Computed values

compound	system	functional	remark	result
amorphous ternary oxide containing indium and zinc in a mole ratio of 1 to 1	Zn atom (neighbours O at 2.06, 2.07, 2.09 and 2.29 Å; H at 1.74 Å; nearest metal Zn at 2.78 Å; 1.74 Å from the defect) at an O vacancy with one H 2.3 Å away (charge -1; as H on metal; the missing O was bonded to 1 In and 3 Zn; the metals nearest to the vacant site are In at 1.9 Å, Zn at 2.0 Å, Zn at 2.2 Å, Zn at 2.2 Å and In at 3.0 Å)	r2SCAN ΔSCF	not checked against measurements; a learned potential made the glass; it may ionize in a larger cell; metals trap two of the electrons, and in HSE06 such forms are almost never as stable as charge +1; without the cell's charged background, about 0.2 eV higher per unit of positive charge	Zn 2p BE shift vs. mean Zn BE of the defect-free film 0.06 eV
antipolar orthorhombic (Pbca) Hf0.25Zr0.75O2 with Ge on 3.12% of the cation sites	stress-free, one quasi-random Zr24Hf7GeO64 cell	PBEsol	not checked against measurements	energy difference from the polar Pca2_1 phase, E − E(Pca2_1) 0.1 meV per formula unit